Computed values

Crystal	Space group	Case	measured	Functional	Remark	Result
zinc-blende BAs	-	F interstitial (F(i)), charge state +1, free-carrier scattering neglected	-	r2SCAN + T-matrix and Boltzmann transport	this method missed its lab check on dopants that give free carriers; rough, as an atom is too loosely held to be harmonic; its structure depends on the supercell's size	defect density threshold for 10% suppression of κph at T = 300 K 6.6e+17 cm⁻³; defect density threshold for 50% suppression of κph at T = 300 K 7.3e+18 cm⁻³
bare wurtzite ZnO(10-10)	-	reaction Zn* + 2 HCl(g) + 2 pyridine(g) → Zn vacancy holding 2 H + ZnCl2(py)2(g) (py = pyridine) at a top Zn atom (originally bonded to 3 O), 1.34 nm² cell	-	rev-vdW-DF2//r2SCAN+rVV10	not checked against measurements	overall reaction energy, normalised to the number of atoms removed -3.12 eV
diamond (C)	-	substitutional Pt impurity (Pt(C)), charge state -1, 3 unpaired electrons	-	DFT-r2SCAN	-	Pt self-force constant (same in all directions) 44.5 eV/Å²
ZrO2 (polar orthorhombic Pca2₁) doped with Al on 6.25% of the cation sublattice and charge-balanced by vacancies on 1.56% of O sites	-	(001)-oriented film at -1% biaxial strain, single Zr30Al2O63 special quasirandom structure	-	DFT (LDA)	not checked against measurements	⟨ε^S⟩, static relative permittivity 26.8; out-of-plane static relative permittivity of the film, strain-clamped 33.2; mean electronic dielectric constant 5.38; static dielectric constant for E ∥ a (long axis), clamped cell 20.8; static dielectric constant along b at fixed strain 26.3; polar-axis (c) static dielectric constant, strain-clamped 33.2
single Cu adatom at an A-type step on Cu(111) with 50% Zn in the edge row, at every other site	-	-	-	RPBE	the same calculation in r2SCAN+rVV10 missed its lab check on metal adatoms; the added element's arrangement is assumed	adatom binding energy at the foot of the step, relative to the free atom (negative if bound) -2.816 eV
vacancy-compensated layered hexagonal Al0.67Sc0.33N (buckling fixed at zero, 12.5 cation% Be, 4.17% of N sites vacant)	-	fully relaxed Al26Sc16Be6N46 supercell, one special quasi-random structure	-	r2SCAN+rVV10	not checked against measurements	a lattice parameter 3.405 angstrom; lattice constant c 4.303 angstrom
the gas-phase reaction Y(NEtMe)3 + NH3 → Y(NH2)(NEtMe)2 + HNEtMe	-	-	-	r2SCAN-D4//PBE0-D3(BJ)	not checked against measurements; the saddle lies below the separated products; the reactants first form a complex; the barrier from the reactants' complex may be much higher	enthalpy of activation at 298 K (one step, relative to separated reactants) -65.2 kJ mol⁻¹
the reaction CHCHCHCCHC* → CCHCHCCHC* + H* on Rh(111)	-	-	-	optB88-vdW//rev-vdW-DF2	not checked against measurements	ΔrE for separately adsorbed species -0.22 eV
Gd-doped, O-deficient tetragonal Hf0.5Zr0.5O2 (P42/nmc) with Gd on 6.25% of cation sites and compensating vacancies on 1.56% of O sites	-	epitaxial constraint: polar phase (001), biaxial strain -2%, orientation of lowest energy for this phase, 1 SQS, Hf15Zr15Gd2O63	-	r2SCAN+rVV10	-	density ρ 8.372 g/cm^3; effective polar phonon frequency ω_eff 224 cm^-1
free-standing HfO2 slab (parent phase: tetragonal P42/nmc, orientation: (110), cation layers: 6)	-	hkl in the 3.6 × 3.6 × 5.2 Å cell setting, 1 NH3/26 Å² adsorbed on each face	-	PBEsol on r2SCAN+rVV10 geometries	not checked against measurements; the film left that phase as it relaxed, and what it became depends on the search; the bare film was held to its symmetry	mean NH3 uptake energy per molecule, relative to the adsorbate-free film (negative if downhill) -2.597 eV
a-InGaZnO (In:Ga:Zn = 3:2:1)	-	In atom (bonded to 5 O; 2.56 Å from the defect) at an O vacancy holding one H (charge +1; as H on metal; the missing O was bonded to 2 In and 2 Ga; nearest metals In at 2.0 Å, Ga at 2.3 Å, In at 2.3 Å, Ga at 2.4 Å and In at 2.9 Å)	-	DFT-r2SCAN	such values missed their lab check, which had only other elements; a learned potential made the glass	C_Q(¹¹⁵In) 70 MHz; electric field gradient asymmetry parameter 0.45
Cl⁺ fragment ion production via e⁻ + SiFCl2 → SiFCl + Cl⁺ + 2e⁻ in the gas phase	-	-	-	PBE0-D3(BJ)//ωB97X-D3(BJ)	not checked against measurements	thermochemical onset at 0 K 15.88 eV
the aqueous cleavage of the Si-Si bond of Si(OH)-Si under the dimer of a nine-atom cage cut from Si(100) and capped with H (a cluster model of silicon) by HF	-	3 further explicit waters, etchant at 1 mol/L, associative path	-	ωB97M-V/SMD//B3LYP-D4	this method missed its lab check	Δ‡G at 25 °C (greatest increase from the reactants or any preceding local minimum) 72.8 kJ mol⁻¹; log10 k (Eyring, per bond, k in s⁻¹, 25 °C, 1 M etchant) 0.0; base-10 logarithm of the second-order rate constant per bond in L/(mol·s) from the Eyring equation at 25 °C and infinite dilution 0.0
MgO	Fm-3m	C on Mg's site, charge +2, C relaxed off the site, no free-carrier scattering, 1e20 defects/cm³	-	PBEsol (partly with r2SCAN force constants) + T-matrix and Boltzmann transport	the same calculation in r2SCAN missed its lab check on dopants that give free carriers; the defect's scattering is probably a little low	phonon thermal conductivity at 300 K with mean free paths limited to 20 nm by boundary scattering 14.3 W/m-K; phonon thermal conductivity at 300 K with mean free paths limited to 100 nm by boundary scattering 21.0 W/m-K; phonon thermal conductivity at 300 K with mean free paths limited to 1000 nm by boundary scattering 27.9 W/m-K
amorphous InGaZnO4 (cooled at 3 K/ps)	-	O atom (bonded to 1 In, 2 Ga and 1 Zn at 1.93 to 2.40 Å), defect-free, quenched sample 4	-	DFT-r2SCAN	such values missed their lab check; a learned potential made the glass	¹⁷O NMR quadrupolar coupling parameter C_Q -2.66 MHz; electric field gradient asymmetry parameter 0.70
amorphous In-Ga-Zn oxide (In:Ga:Zn = 5:1:3)	-	In atom (with a share of the trapped electrons; neighbours O at 2.17, 2.19 and 2.27 Å; nearest metal Zn at 2.76 Å; 1.35 Å from the defect) at an O vacancy (charge 0; the missing O was bonded to 2 In and 2 Zn; nearest metals In at 1.4 Å, Zn at 1.8 Å, Zn at 2.6 Å, In at 2.6 Å and Zn at 3.1 Å)	-	DFT-r2SCAN	not checked against measurements; a learned potential made the glass; with the core hole its sign may differ	initial-state In 1s binding energy relative to the average for indium in the defect-free film 0.62 eV; In 1s BE shift (initial state only, same atom, defective minus pristine) 0.53 eV
monolayer MoS2, after replacing 2.9 S per nm² by F	-	1.40 nm² cell	-	rev-vdW-DF2//r2SCAN+rVV10	-	vacuum level shift relative to the unmodified surface, referenced to the electrostatic potential deep in the slab 0.12 eV
zinc-blende GaAs	-	C atom occupying a Ga lattice site (C(Ga)), charge state -1	-	DFT-PBEsol	from a small supercell, whose images affect the defect strongly; the force constants are rough	C–As stretching force constant for the 4 nearest As neighbors 3.4 eV/Å²
amorphous Al2O3 with 7.2 OH per nm²	-	reaction O-H* + MoF6 → O-MoF5* + HF at a full inhibitor layer of bis(dimethylamino)dimethylsilane (bound by SiMe2(NMe2)2 + H* → SiC4H12N* + C2H7N; 1.8 per nm²), less one molecule per cell,, 1.11 nm² cell	-	r2SCAN+rVV10	one patch of a glass that a learned potential made; the slab has a lower form	H–F distance of the forming or breaking bond in the activated complex 1.24 angstrom; Mo–O distance of the forming or breaking bond in the activated complex 1.92 angstrom; O–H distance of the forming or breaking bond in the activated complex 1.12 angstrom; Mo–F distance of the forming or breaking bond in the activated complex 2.62 angstrom
TiN	Fm-3m	Ar migration by the interstitial mechanism, at rest Ar takes a site of N and pushes that atom out, at the highest saddle for diffusion in three dimensions, Ar next to 4 N and 4 Ti, host N displaced off the lattice sites	-	DFT-r2SCAN	-	lower Ar vibrational frequency ħω normal to the jump path in a rigid host lattice 55 meV; energy ħω of the higher of the two Ar modes transverse to the diffusion path (frozen lattice) 55 meV
In-substituted wurtzite GaN (16.7% cation-site substitution)	-	(0001)-oriented film at -3% biaxial strain, single Ga40In8N48 special quasirandom structure	-	r2SCAN+rVV10	this method missed its lab check	ε∞,⊥ 5.51; εzz^∞ (z ∥ c) 5.95
gas-phase dissociative ionization e⁻ + SiH(OEt)3 → Si(OEt)3⁺ + H + 2 e⁻	-	-	-	PBE0-D3(BJ)//ωB97X-D3(BJ)	not checked against measurements	thermochemical onset at 0 K 9.80 eV
a-InGaZnO (In:Ga:Zn = 1:4:1)	-	Ga atom (bonded to 5 O; 3.90 Å from the defect) at an O vacancy (charge 0; the missing O was bonded to 1 In and 2 Ga; nearest metals Ga at 1.3 Å, Ga at 1.7 Å, In at 2.5 Å, Ga at 3.1 Å and Ga at 3.4 Å)	-	LAK on r2SCAN geometries	such values missed their lab check; a learned potential made the glass	⁷¹Ga C_Q 8.0 MHz
zirconium silicide ZrSi2	Cmcm	(021) surface, outer planes as cut: Zr/Si/Si/Si at depths of 0.0/0.7/1.0/2.0 Å, axes: 3.7 × 14.8 × 3.7 Å	ZrSi2 (Cmcm): work function = 3.95 eV	r2SCAN+rVV10//rev-vdW-DF2	not checked against measurements	vacuum work function 3.40 eV